Relaxed structures from a DFT study of Ni(CH3)Cl adsorbed on Al-terminated NiAl(100)

They can include metastable forms and reference structures, such as a clean host or a free molecule. Learned potentials proposed many of the starting structures, and made any amorphous part.

A slab (Al48CClH3Ni37), relaxed in rev-vdW-DF2 with the first 48 atoms held:
90
Lattice="10.3862 0 0 -3.9947 9.5872 0 0 0 25" pbc="T T F"
Al 1.997 0.4 6
Al 5.992 1.198 6
Al -0.399 1.997 6
Al 3.595 2.796 6
Al 7.59 3.595 6
Al 1.198 4.394 6
Al 5.193 5.193 6
Al -1.198 5.992 6
Al 2.796 6.791 6
Al 6.791 7.59 6
Al 0.399 8.389 6
Al 4.394 9.188 6
Ni 0 0 7.44
Ni 3.995 0.799 7.44
Ni 7.989 1.598 7.44
Ni 1.598 2.397 7.44
Ni 5.593 3.196 7.44
Ni -0.799 3.995 7.44
Ni 3.196 4.794 7.44
Ni 7.19 5.593 7.44
Ni 0.799 6.392 7.44
Ni 4.794 7.19 7.44
Ni -1.598 7.989 7.44
Ni 2.397 8.788 7.44
Al 1.997 0.4 8.881
Al 5.992 1.198 8.881
Al -0.399 1.997 8.881
Al 3.595 2.796 8.881
Al 7.59 3.595 8.881
Al 1.198 4.394 8.881
Al 5.193 5.193 8.881
Al -1.198 5.992 8.881
Al 2.796 6.791 8.881
Al 6.791 7.59 8.881
Al 0.399 8.389 8.881
Al 4.394 9.188 8.881
Ni 0 0 10.321
Ni 3.995 0.799 10.321
Ni 7.989 1.598 10.321
Ni 1.598 2.397 10.321
Ni 5.593 3.196 10.321
Ni -0.799 3.995 10.321
Ni 3.196 4.794 10.321
Ni 7.19 5.593 10.321
Ni 0.799 6.392 10.321
Ni 4.794 7.19 10.321
Ni -1.598 7.989 10.321
Ni 2.397 8.788 10.321
Al -0.388 2.016 11.743
Al 4.379 9.169 11.75
Al 2.019 0.416 11.757
Al 5.988 1.163 11.772
Al 3.603 2.804 11.79
Al 7.612 3.611 11.766
Al 1.19 4.405 11.767
Al 5.188 5.184 11.787
Al -1.201 6 11.791
Al 2.782 6.796 11.781
Al 6.779 7.567 11.76
Al 0.395 8.393 11.797
Ni 0.007 0.004 13.133
Ni 8.02 1.582 13.165
Ni 1.603 2.424 13.239
Ni 5.653 3.153 13.191
Ni 3.147 4.826 13.227
Ni 4.76 7.173 13.24
Ni -1.667 8.031 13.229
Ni 4.001 0.847 13.319
Ni -0.764 4.007 13.296
Ni 7.151 5.578 13.308
Ni 0.829 6.376 13.325
Ni 2.405 8.728 13.338
Al 1.959 0.434 14.605
Al 6.051 1.188 14.612
Al -0.395 1.952 14.567
Al 7.619 3.555 14.613
Al -1.223 6.04 14.598
Al 6.737 7.616 14.61
Al 0.34 8.392 14.605
Al 4.451 9.211 14.565
Al 3.647 2.825 14.682
Al 1.174 4.359 14.686
Al 5.191 5.136 14.661
Al 2.824 6.819 14.785
Ni 3.239 4.796 15.951
C 3.067 6.763 16.865
Cl 1.215 4.111 16.952
H 3.78 7.595 16.98
H 2.109 7.024 17.339
H 3.516 5.955 17.501

A slab (Al48CClH3Ni37), relaxed in rev-vdW-DF2 with the first 48 atoms held:
90
Lattice="10.3862 0 0 -3.9947 9.5872 0 0 0 25" pbc="T T F"
Al 1.997 0.4 6
Al 5.992 1.198 6
Al -0.399 1.997 6
Al 3.595 2.796 6
Al 7.59 3.595 6
Al 1.198 4.394 6
Al 5.193 5.193 6
Al -1.198 5.992 6
Al 2.796 6.791 6
Al 6.791 7.59 6
Al 0.399 8.389 6
Al 4.394 9.188 6
Ni 0 0 7.44
Ni 3.995 0.799 7.44
Ni 7.989 1.598 7.44
Ni 1.598 2.397 7.44
Ni 5.593 3.196 7.44
Ni -0.799 3.995 7.44
Ni 3.196 4.794 7.44
Ni 7.19 5.593 7.44
Ni 0.799 6.392 7.44
Ni 4.794 7.19 7.44
Ni -1.598 7.989 7.44
Ni 2.397 8.788 7.44
Al 1.997 0.4 8.881
Al 5.992 1.198 8.881
Al -0.399 1.997 8.881
Al 3.595 2.796 8.881
Al 7.59 3.595 8.881
Al 1.198 4.394 8.881
Al 5.193 5.193 8.881
Al -1.198 5.992 8.881
Al 2.796 6.791 8.881
Al 6.791 7.59 8.881
Al 0.399 8.389 8.881
Al 4.394 9.188 8.881
Ni 0 0 10.321
Ni 3.995 0.799 10.321
Ni 7.989 1.598 10.321
Ni 1.598 2.397 10.321
Ni 5.593 3.196 10.321
Ni -0.799 3.995 10.321
Ni 3.196 4.794 10.321
Ni 7.19 5.593 10.321
Ni 0.799 6.392 10.321
Ni 4.794 7.19 10.321
Ni -1.598 7.989 10.321
Ni 2.397 8.788 10.321
Al 2.006 0.424 11.757
Al 5.988 1.196 11.772
Al -0.399 2.018 11.758
Al 3.605 2.792 11.783
Al 7.612 3.601 11.78
Al 1.199 4.401 11.78
Al 5.188 5.184 11.774
Al -1.214 5.987 11.78
Al 2.789 6.793 11.781
Al 6.789 7.573 11.755
Al 0.402 8.387 11.773
Al 4.383 9.168 11.755
Ni 10.383 0 13.15
Ni 8.01 1.553 13.193
Ni 1.581 2.423 13.245
Ni 3.184 4.79 13.226
Ni 4.81 7.174 13.249
Ni -1.623 8.041 13.192
Ni 3.998 0.801 13.265
Ni 5.638 3.202 13.269
Ni -0.716 4.019 13.323
Ni 7.124 5.575 13.296
Ni 0.765 6.374 13.265
Ni 2.39 8.777 13.26
Al 1.97 0.427 14.608
Al 6.018 1.2 14.611
Al -0.407 1.938 14.591
Al 3.602 2.779 14.637
Al 7.654 3.552 14.6
Al -1.262 6.046 14.597
Al 2.787 6.805 14.637
Al 6.796 7.644 14.592
Al 0.372 8.376 14.613
Al 4.413 9.167 14.605
Al 5.221 5.193 14.71
Al 1.165 4.389 14.808
Ni 3.197 4.794 15.873
C 1.26 4.405 16.88
Cl 5.179 5.181 17.016
H 0.911 3.413 17.204
H 0.531 5.17 17.192
H 2.16 4.609 17.519
